Within PBE+D3, the Ga2Al3P2As3 (100) surface (space group Imm2) (7.9 Å thick film) (remark: doubtful: it includes the strain energy of another functional's geometry) is found to have a surface energy of 0.9 J/m².
Within DFT (PBEsol), LaCo4Zn (space group P-6m2) is found to have a spin polarization near the Fermi level of -62.74 % and a maximum site-projected spin moment of 1.391 Bohr magnetons.
Within LAK, PbHfSi3O9 (space group P-6c2) is found to have a CBM effective mass of 1.53 m_e.
A neutral vacancy on the zirconium sublattice (V_Zr) in ordered Hf0.5Zr0.5H2 (space group C2/m) (24-atom supercell) was studied in RPBE, where its density of states within about 0.4 eV of the Fermi energy equals 0.225 states/eV per atom.
the Si2GeN4 (010) surface (space group P21/m) (7.4 Å thick film) was studied in SCAN, where its conduction band minimum below the vacuum level equals 4.8 eV.
Within HSE06 hybrid DFT, a sheet of Sb2Se2Te (biaxial strain ε∥ = -1.6%) (remark: doubtful) is found to have an ionization energy of 5.3 eV.
the HfGeO4 (010) surface (space group Cmmm) (6.7 Å thick film) was studied in HSE06@PBE, where its calculated Eg (direct) equals 3.673 eV.
the TeO2 (010) surface (space group P212121) (9.9 Å thick film) was studied in DFT (PBE), where its ionization energy equals 5.0 eV.
LiHg3 (space group P63/mmc) was studied in WC, where its calculated band-gap energy equals 0.0 eV. As measured, it has a band gap of 0 eV (DO_19, a metal, no gap).
Within r2SCAN meta-GGA, HfZrNbN3 (space group Imm2) is found to have a density of states within about 0.4 eV of the Fermi energy of 0.320 states/eV per atom.
V substituting for Mo (site 3 of 3) in WMo3S4Se4 (space group Cm) (8.33% V) was studied in DFT-LDA (remark: doubtful), where its cell spin magnetic moment equals 0.016 Bohr magnetons and its maximum site-projected spin moment equals 0.002 Bohr magnetons.
Within DFT-LDA, the Pd2Au3Ag (100) surface (space group C2/m) (4.6 Å thick film) is found to have an electron work function of 5.8 eV.